First-principles data

With r2SCAN+rVV10, we obtain for Fm-3m CsF(100) on Pbam PbZrO3(001) a work of separation of 1.56 J/m², a shortest distance across of 2.20 Å and an interface dipole of -2.00 eV.
With r2SCAN+rVV10, we obtain for the Ce (001)/K-terminated KMgF₃ (001) interface (remark: this method failed a lab check: a work of adhesion's change between two substrates) a work of separation of 0.220 J/m², a work of adhesion (at most twice the metal's surface energy) of 0.223 J/m² and a contact angle of 148 degrees.
With r2SCAN+rVV10, we obtain for P63mc CdBr2(0001) [4H polytype] on F-43m InP(111)B a work of separation of 0.243 J/m², a shortest distance across of 3.29 Å and an interface dipole of -0.364 eV.
Calculations on Fm3̄m Pt (100) on Fm3̄m NbC (100) with r2SCAN+rVV10 yield a work of separation of 3.60 J/m², a shortest distance across of 2.08 Å and a contact potential of 2.08 eV.